DFT results

the reaction RuCp2* → Ru(Cp)* + (Cp)* on Al-terminated RuAl(100) precovered with 14.9 Al per nm², 1.61 nm² cell by rev-vdW-DF2 (remark: the layer is metastable; DFT didn't follow the whole path) => stretched Ru-C bond length in the TS geometry (bond breaking) 2.22 angstrom, TS imaginary mode frequency with a frozen slab (absolute value) 82 cm⁻¹, Bader charge on the adsorbate in the transition state (net) -0.87 e, zero-point vibrational energy correction to the forward reaction barrier -0.02 eV